We ran r2SCAN + SOC on monoclinic Rb2SiSe3 (C2/m, no. 12) and found that its valence-band spin splitting is 0.00 meV, its valence-band spin-splitting constant is 0.00 eV Å, its spin-splitting energy ΔE (CB) is 0.00 meV and its conduction-band spin-splitting constant α is 0.00 eV Å.
We ran r2SCAN + SOC on orthorhombic Ca2GeP2 (Cmc2_1, no. 36) and found that its valence-band spin splitting is 4 meV and its spin-splitting energy ΔE (CB) is 0.00 meV.
When rhombohedral HfY3Tl3S8 (R-3m, no. 166) is calculated with r2SCAN + SOC, the valence-band spin splitting is 0.00 meV, the valence-band spin-splitting constant is 0.00 eV Å, the spin-splitting energy ΔE (CB) is 0.00 meV and the conduction-band spin-splitting constant α is 0.00 eV Å.
We ran r2SCAN + SOC on C4H12AlN (P21/c) and found that its valence-band spin splitting is 0.00 meV, its valence-band spin-splitting constant is 0.00 eV Å, its spin-splitting energy ΔE (CB) is 0.00 meV and its conduction-band spin-splitting constant α is 0.00 eV Å.
When C13H6F5NO2 (P-1) is calculated with r2SCAN + SOC, the valence-band spin splitting is 0.00 meV, the valence-band spin-splitting constant is 0.00 eV Å, the spin-splitting energy ΔE (CB) is 0.00 meV and the conduction-band spin-splitting constant α is 0.00 eV Å.
When triclinic Bi2Ba3F12 (P1, no. 1) is calculated with r2SCAN + SOC, the valence-band spin splitting is 27 meV, the valence-band spin-splitting constant is 0.13 eV Å and the spin-splitting energy ΔE (CB) is 670 meV.
We ran r2SCAN + SOC on triclinic La2Se3O9 (P-1, no. 2) and found that its valence-band spin splitting is 0.00 meV, its valence-band spin-splitting constant is 0.00 eV Å, its spin-splitting energy ΔE (CB) is 0.00 meV and its conduction-band spin-splitting constant α is 0.00 eV Å.
When Cs2KPaF8 (I-4m2) is calculated with r2SCAN + SOC, the valence-band spin splitting is 0.00 meV and the spin-splitting energy ΔE (CB) is 0.00 meV.
We ran r2SCAN + SOC on triclinic C12H14N2O6P2Zn (P-1, no. 2) and found that its valence-band spin splitting is 0.00 meV, its valence-band spin-splitting constant is 0.00 eV Å, its spin-splitting energy ΔE (CB) is 0.00 meV and its conduction-band spin-splitting constant α is 0.00 eV Å.
We ran r2SCAN + SOC on triclinic Rb2UO2Cl4·2H2O (P-1, no. 2) and found that its valence-band spin splitting is 0.00 meV, its valence-band spin-splitting constant is 0.00 eV Å, its spin-splitting energy ΔE (CB) is 0.00 meV and its conduction-band spin-splitting constant α is 0.00 eV Å.
When BaSn(BO3)2 (R-3) is calculated with r2SCAN + SOC, the valence-band spin splitting is 0.00 meV, the valence-band spin-splitting constant is 0.00 eV Å, the spin-splitting energy ΔE (CB) is 0.00 meV and the conduction-band spin-splitting constant α is 0.00 eV Å.
When BaPtBr4 (I-4m2) is calculated with r2SCAN + SOC, the valence-band spin splitting is 22 meV, the valence-band spin-splitting constant is 0.12 eV Å and the spin-splitting energy ΔE (CB) is 24 meV.